Relaxed structures from a DFT study of interstitial O near the interface of orthorhombic Hf0.5Zr0.5O2(100) on amorphous SiO2

They can include metastable forms and reference structures, such as a clean host or a free molecule. Learned potentials proposed many of the starting structures, and made any amorphous part.

A periodic cell (Hf50O349Si74Zr50), relaxed in HSE06:
523
Lattice="11.3553 11.343 0 -11.2586 11.343 0 0 0 25.8547" pbc="T T T"
O -1.561 19.343 0.024
O -1.641 7.962 0.074
O -0.112 10.247 0.07
O -4.581 12.516 0.139
O -0.058 21.607 0.056
O 2.881 6.01 0.17
O -6.298 7.629 0.233
O 4.952 7.659 0.244
O -4.066 8.798 0.17
O 6.795 12.396 0.188
O 2.932 17.338 0.172
O 0.345 6.784 0.332
O 7.269 8.85 0.261
O -1.979 13.21 0.305
O 9.36 13.225 0.277
O 0.394 18.128 0.334
O -8.869 10.937 0.397
O 2.443 10.925 0.385
O -6.345 15.517 0.401
O 4.945 15.466 0.424
Zr -2.18 4.095 0.951
Hf 1.107 4.977 0.968
Zr -8.843 13.179 0.961
Zr 2.46 13.174 0.958
Zr -2.138 15.481 0.965
Hf 1.141 16.314 0.954
Hf -7.737 9.34 1.12
Hf 3.559 9.306 1.074
Zr -0.006 8.592 1.223
Zr -4.429 10.783 1.201
Zr 0.046 19.946 1.208
Zr 4.65 5.865 1.317
Zr 6.841 10.683 1.3
Zr 4.705 17.182 1.295
Hf 10.516 11.95 1.445
Hf 5.966 14.117 1.379
Hf -5.345 14.166 1.362
Hf -3.021 18.754 1.412
Hf -3.038 7.325 1.473
Hf -0.805 11.944 1.456
O -0.388 3.695 1.845
O 8.8 10.753 1.76
O 4.289 12.95 1.787
O -7.01 12.985 1.788
O -0.34 15.054 1.846
O -4.707 6.171 1.885
O 1.862 8.457 1.903
O -2.53 10.762 1.856
O -4.663 17.57 1.887
O 1.908 19.802 1.907
O -5.937 10.091 2.367
O 5.317 10.089 2.415
O -3.568 14.693 2.434
O 7.749 14.664 2.44
O 2.073 14.754 2.444
O 0.944 1.089 2.463
O 2.02 3.409 2.45
O 0.977 12.436 2.465
O -2.403 5.606 2.598
O -1.369 7.916 2.601
O -2.363 16.968 2.596
O -1.341 19.281 2.57
O 3.2 5.589 2.663
O -7.143 7.926 2.666
O 4.157 7.918 2.671
O -0.279 10.23 2.705
O -4.766 12.395 2.725
O 3.283 16.934 2.673
O -0.22 21.581 2.696
O 6.524 12.364 2.759
O 0.715 6.138 2.947
O 0.768 17.486 2.944
O -3.796 8.619 2.965
O 7.493 8.715 2.962
O -8.264 10.73 3.009
O 3.014 10.743 3.031
O -5.963 15.417 3.007
O 5.353 15.364 3.023
O -1.506 1.63 3.11
O -1.458 12.993 3.114
Zr 0.265 2.848 3.624
Zr 2.426 7.327 3.631
Zr -6.631 11.856 3.598
Zr 4.639 11.852 3.621
Zr 0.313 14.199 3.621
Zr 2.479 18.669 3.622
Zr -4.253 5.106 3.674
Zr -2.046 9.694 3.743
Zr 9.28 9.703 3.731
Zr -4.191 16.474 3.66
Hf -5.639 8.599 3.949
Hf 3.436 4.08 4.021
Hf -0.981 6.297 4.045
Hf 5.656 8.597 3.971
Hf -10.031 10.88 3.981
Hf 1.257 10.884 3.991
Hf -3.301 13.167 4.022
Hf 8.006 13.155 4.03
Hf 3.485 15.423 4.026
Hf -0.941 17.649 4.024
O -0.946 4.244 4.532
O -5.464 6.537 4.477
O 5.845 6.548 4.485
O 1.263 8.8 4.515
O -3.195 11.116 4.545
O 8.12 11.11 4.54
O -7.731 13.329 4.457
O 3.564 13.335 4.471
O -0.902 15.596 4.527
O 1.322 20.145 4.511
O 0.529 1.281 5.025
O -6.223 10.349 5.011
O 5.075 10.349 5.032
O 0.567 12.631 5.031
O 2.768 5.817 5.126
O -1.72 8.09 5.079
O -3.948 14.912 5.06
O 7.36 14.9 5.07
O 2.814 17.163 5.127
O -1.674 19.445 5.06
O 1.698 3.548 5.238
O -2.82 5.821 5.229
O 1.741 14.897 5.236
O -2.771 17.177 5.226
O -7.337 8.084 5.264
O 3.959 8.084 5.272
O -0.584 10.382 5.279
O -5.055 12.645 5.332
O -0.521 21.725 5.273
O 6.258 12.639 5.352
O 0.211 6.54 5.725
O -4.316 8.835 5.658
O 6.981 8.832 5.668
O -8.81 11.095 5.703
O 2.487 11.098 5.715
O -6.558 15.614 5.713
O 4.751 15.614 5.715
O 0.251 17.887 5.717
O -2.076 13.381 5.757
O 9.241 13.377 5.755
Zr -2.188 4.083 6.309
Zr 4.584 6.35 6.288
Zr 0.083 8.638 6.28
Zr -4.442 10.896 6.286
Zr 6.865 10.892 6.294
Zr -8.935 13.141 6.28
Zr 2.363 13.147 6.289
Zr -2.141 15.433 6.303
Zr 4.633 17.694 6.284
Zr 0.137 19.979 6.274
Hf -3.175 7.434 6.595
Hf -7.643 9.683 6.606
Hf 3.657 9.687 6.618
Hf -0.889 11.985 6.614
Hf 10.427 11.981 6.612
Hf -3.127 18.78 6.595
Hf 1.38 5.136 6.667
Hf -5.391 14.231 6.664
Hf 5.913 14.227 6.671
Hf 1.423 16.486 6.661
O -4.872 6.252 7.114
O 1.93 8.582 7.142
O -4.824 17.598 7.116
O 1.983 19.924 7.136
O -0.351 3.998 7.177
O -2.625 10.855 7.186
O 8.687 10.855 7.182
O -7.115 13.105 7.188
O 4.188 13.105 7.194
O -0.306 15.343 7.174
O 0.838 1.144 7.589
O -1.404 7.967 7.65
O -5.895 10.248 7.644
O 0.879 12.488 7.593
O -1.357 19.313 7.642
O 3.156 5.674 7.696
O 5.411 10.249 7.654
O -3.625 14.793 7.719
O 7.682 14.789 7.723
O 3.203 17.017 7.693
O -2.525 5.701 7.846
O -0.268 10.23 7.83
O -2.479 17.048 7.844
O -0.215 21.572 7.828
O 1.997 3.407 7.942
O -7.027 7.994 7.867
O 4.277 7.996 7.872
O 2.042 14.751 7.939
O -4.731 12.519 7.981
O 6.575 12.517 7.99
O 0.769 6.284 8.342
O -3.779 8.589 8.317
O 7.529 8.593 8.32
O 0.816 17.632 8.337
O -1.523 1.776 8.42
O -8.228 10.841 8.362
O 3.076 10.841 8.371
O -1.478 13.12 8.42
O -6.005 15.321 8.418
O 5.302 15.321 8.42
Zr -4.358 5.234 8.914
Zr 2.508 7.446 8.885
Zr -2.077 9.751 8.887
Zr 9.234 9.752 8.885
Zr 0.233 14.24 8.95
Zr -4.311 16.578 8.913
Zr 2.559 18.79 8.879
Zr 0.188 2.896 8.951
Zr -6.509 11.997 8.958
Zr 4.798 11.996 8.964
Hf -10.073 10.835 9.145
Hf 1.229 10.835 9.148
Hf -1.086 6.433 9.183
Hf -1.039 17.777 9.18
Hf -5.593 8.721 9.285
Hf 5.713 8.722 9.289
Hf 3.481 15.396 9.349
Hf 3.434 4.052 9.352
Hf -3.319 13.286 9.352
Hf 7.991 13.284 9.355
O -5.591 6.629 9.684
O 5.714 6.63 9.685
O 1.221 8.784 9.658
O 1.274 20.128 9.654
O -0.978 4.371 9.83
O -0.932 15.717 9.826
O -2.991 11.298 9.977
O 8.319 11.296 9.978
O -7.709 13.327 9.995
O 3.598 13.329 9.998
O 0.654 1.23 10.098
O 0.7 12.574 10.099
O -1.695 8.173 10.232
O -6.125 10.486 10.236
O 5.179 10.486 10.244
O -1.646 19.517 10.229
O 2.741 5.843 10.256
O 2.79 17.187 10.253
O -2.881 5.989 10.4
O -0.582 10.395 10.364
O -3.945 15.069 10.409
O 7.363 15.066 10.41
O -2.834 17.334 10.399
O -0.53 21.738 10.363
O -7.403 8.219 10.543
O 3.902 8.22 10.549
O 1.618 3.558 10.629
O -5.051 12.816 10.632
O 6.257 12.814 10.636
O 1.664 14.903 10.623
O -4.272 8.981 10.935
O 7.034 8.981 10.938
O 0.018 6.574 11.012
O -6.585 15.671 11.047
O 4.723 15.671 11.045
O 0.067 17.917 11.008
O -2.135 2.232 11.141
O -9.024 10.864 11.115
O 2.277 10.863 11.117
O -2.089 13.577 11.139
Zr 4.463 6.426 11.446
Zr 0.133 8.685 11.448
Zr 4.513 17.768 11.442
Zr 0.183 20.027 11.444
Zr -2.255 4.296 11.494
Zr -9.075 12.911 11.511
Zr 2.23 12.91 11.511
Zr -2.208 15.642 11.492
Zr -4.564 10.986 11.681
Zr 6.745 10.984 11.685
Hf -1.275 11.772 11.664
Hf 10.035 11.771 11.665
Hf -3.067 7.579 11.83
Hf 1.287 16.626 11.848
Hf -3.018 18.923 11.831
Hf 1.237 5.281 11.853
O -4.916 6.407 12.149
Hf -5.347 14.412 12.109
Hf 5.96 14.409 12.107
O 6.391 6.409 12.151
O 1.821 8.266 12.291
Hf -7.951 9.52 12.313
Hf 3.353 9.524 12.318
O 1.872 19.605 12.286
O -0.439 4.008 12.521
O -0.39 15.354 12.513
O 0.276 1.502 12.598
O 8.458 11.149 12.596
O -2.853 11.151 12.595
O 0.322 12.845 12.595
O 3.008 5.842 12.829
O 3.059 17.181 12.825
O -1.414 8.207 12.88
O -0.348 10.353 12.943
O -1.363 19.55 12.878
O -0.293 21.694 12.942
O -2.524 5.828 12.987
O 3.513 12.35 12.966
O -7.794 12.358 12.97
O -2.474 17.172 12.988
O -6.141 10.421 13.078
O 5.168 10.417 13.083
O -5.179 12.635 13.134
O 6.128 12.633 13.136
O -6.683 7.768 13.172
O 4.624 7.768 13.178
O -3.803 15.183 13.226
O 7.503 15.181 13.225
O 1.893 3.296 13.273
O 1.942 14.637 13.263
Si 0.283 2.883 13.413
Si 0.331 14.229 13.406
O -4.012 8.317 13.52
O 7.297 8.317 13.522
Si -5.193 7.27 13.562
Si 6.115 7.271 13.564
O -6.727 14.783 13.568
O 4.578 14.777 13.565
O 0.805 5.869 13.771
Si -6.471 11.875 13.78
Si 4.836 11.872 13.78
O 0.855 17.211 13.766
Si -0.977 9.302 14.02
Si -0.922 20.643 14.019
Si -3.493 5.183 14.139
Si -3.442 16.527 14.141
O -8.595 9.877 14.176
O 2.709 9.879 14.183
Si 2.278 6.147 14.32
Si 2.329 17.485 14.316
Si 3.166 3.53 14.382
Si 3.212 14.868 14.376
O -4.815 6.054 14.606
O -4.765 17.398 14.608
O 0.302 8.749 14.818
O 0.357 20.086 14.814
O -0.265 2.678 14.868
O -0.216 14.03 14.861
O -2.11 9.612 15.131
O 9.208 9.611 15.134
O 2.898 4.911 15.167
O 2.526 7.463 15.196
Si 1.87 8.951 15.184
O 2.944 16.247 15.164
O 2.582 18.801 15.19
Si 1.925 20.288 15.177
O -6.503 12.032 15.406
O 4.799 12.028 15.406
O -2.619 5.005 15.482
O -8.396 13.719 15.479
O 2.901 13.709 15.467
O -2.57 16.351 15.486
O -10.908 11.646 16.005
O 0.395 11.646 15.989
Si -0.26 1.775 16.206
Si -0.204 13.123 16.195
Si -7.159 13.188 16.367
Si 4.134 13.181 16.363
O -1.797 7.366 16.453
O -6.202 14.503 16.537
O 5.084 14.501 16.532
O -1.744 18.708 16.459
Si -2.103 8.953 16.627
O -1.759 12.942 16.588
O 9.539 12.934 16.595
Si -2.042 20.297 16.631
Si -1.916 5.782 16.728
O 1.776 9.566 16.701
Si -1.859 17.123 16.732
O 1.836 20.902 16.693
O -0.527 5.022 17.069
O -0.468 16.363 17.061
Si 0.536 10.503 17.153
Si 0.602 21.838 17.158
O 0.516 2.643 17.326
O 0.581 13.989 17.31
O -3.774 14.414 17.335
O 7.516 14.417 17.318
O -3.527 9.148 17.428
O 7.794 9.16 17.431
O -0.865 9.689 17.39
O -0.801 21.029 17.395
Si 6.058 14.928 17.747
Si -5.23 14.931 17.755
O 3.701 12.744 17.867
O -7.589 12.752 17.873
Si -2.566 13.511 17.86
Si 8.719 13.514 17.854
Si -0.257 3.817 18.131
O -2.71 5.585 18.104
Si -0.189 15.159 18.122
O -5.174 16.507 18.147
O 6.113 16.503 18.142
O -2.641 16.919 18.114
O -10.431 11.305 18.524
O 0.83 11.337 18.513
O -1.608 3.101 18.701
O -3.161 12.269 18.683
O 8.107 12.285 18.685
O -1.533 14.438 18.704
Si -4.258 8.917 18.887
Si 7.081 8.923 18.898
Si -4.005 5.814 19
O 5.576 14.096 19.042
Si -3.937 17.159 19.007
O -5.715 14.104 19.052
O -5.875 9.053 19.159
O 5.469 9.069 19.193
O -4.029 7.384 19.299
O 7.307 7.388 19.293
Si -7.017 13.199 19.342
Si 4.27 13.194 19.335
O 0.687 15.671 19.349
O 0.613 4.326 19.364
O 1.266 6.882 19.701
O 1.288 18.237 19.694
O -3.563 9.963 19.903
O 7.801 9.96 19.908
O 0.577 9.357 20.048
Si 0.3 10.926 19.984
Si -2.824 11.391 19.99
Si 8.486 11.415 19.986
Si 0.349 22.284 19.99
O -1.259 11.179 20.121
O 10.063 11.282 20.09
O -6.558 11.886 20.134
O 4.722 11.883 20.134
O 0.544 20.702 20.096
O -3.875 5.056 20.413
Si 1.127 5.426 20.394
O -8.268 8.733 20.371
O 3.091 8.694 20.414
O -7.974 14.005 20.388
O 3.311 14.005 20.376
O -3.816 16.413 20.427
Si 1.189 16.774 20.382
Si 1.552 8.218 20.573
Si -6.663 8.788 20.575
Si 4.693 8.794 20.613
Si 1.561 19.573 20.569
O 2.589 5.075 20.941
O 2.663 16.438 20.913
O -10.279 11.754 21.16
O 1.01 11.751 21.158
O -6.211 15.729 21.216
O 5.102 15.68 21.228
O -6.186 7.429 21.322
O -3.273 12.232 21.266
O 8.013 12.227 21.274
Si 3.547 3.899 21.436
O 5.21 7.457 21.368
Si 3.584 15.238 21.426
O 0.158 5.537 21.691
O -6.289 9.924 21.668
O 5.045 9.948 21.698
Si -6.582 11.498 21.709
Si 4.71 11.514 21.714
Si -4.703 15.963 21.696
Si 6.607 15.955 21.692
O 0.228 16.861 21.687
O 1.057 7.949 22.097
O 1.118 19.276 22.101
O -4.082 14.59 22.245
O 7.257 14.604 22.267
O -8 11.773 22.372
O 3.286 11.765 22.374
Si -4.03 12.998 22.43
Si 7.266 13.007 22.435
O -5.507 12.361 22.546
O 5.771 12.41 22.538
Si -9.571 11.985 22.577
Si 1.713 11.975 22.578
O -4.831 5.785 22.809
Si 0.446 6.64 22.85
O -4.765 17.109 22.842
Si 0.498 17.967 22.846
Si -5.889 7.014 22.86
Si 5.471 7.024 22.908
O 3.355 3.651 23.031
O 3.366 14.994 23.017
O 1.379 2.118 23.167
O 1.403 13.449 23.17
O 4.094 6.69 23.667
O -0.903 6.791 23.719
O -5.208 8.245 23.687
O -10.067 10.912 23.695
O 1.22 10.901 23.697
O 4.121 18.002 23.661
O -0.859 18.122 23.7
O 6.178 8.219 23.766
O 8.109 12.74 23.793
O -3.17 12.781 23.785
O 1.618 6.236 23.868
O 1.653 17.571 23.885
Si 2.493 2.84 24.142
Si 2.52 14.176 24.136
Si 2.834 6.952 24.681
Si 2.874 18.288 24.689
O -7.965 13.071 24.977
O 3.331 13.072 24.971
O 2.674 8.477 25.184
Si -5.532 8.707 25.173
O 2.75 19.81 25.198
Si -1.112 6.436 25.301
Si 5.886 8.683 25.267
O -3.548 9.96 25.306
Si -10.166 11.103 25.278
Si 1.129 11.089 25.282
Si 7.972 13.237 25.297
Si -3.335 13.292 25.278
Si -1.06 17.799 25.291
O 1.872 3.579 25.503
O -0.609 4.797 25.547
O 1.901 14.914 25.496
O -0.574 16.151 25.541
O -6.187 10.094 25.635
O -3.777 14.805 25.642
O 5.217 10.106 25.656
O 7.488 14.736 25.663
O 0.586 1.225 25.795
O -2.656 5.869 25.839
O 0.625 12.553 25.803
O -2.602 17.259 25.846
